We ran r2SCAN-D4//ωB97X-D3(BJ) on the gas-phase dissociation Cu(acac)(thf) → Cu(acac) + THF (acac: acetylacetonato, thf: tetrahydrofuran) (remark: not checked against measurements) and found that its BDE(0 K) is 0.99 eV.

We ran r2SCAN on CoAl (cobalt aluminide) in Pm-3m (shear plane (110), shear direction [001], constant isotropic confining pressure 4 GPa, all other stresses relaxed, stress and strain zeroed after pressurization) (remark: run without spin, though a magnetic state lies lower at the highest stress) and found that its normal strain εn across the shear plane at γ = 21% is 4.8 %, its normal strain εn across the shear plane at γ = 24.5% is 6.1 %, its normal strain εn across the shear plane at γ = 28% is 7.5 %, its normal strain εn across the shear plane at γ = 31.5% is 8.8 % and its normal strain εn across the shear plane at γ = 35% is 10.2 %.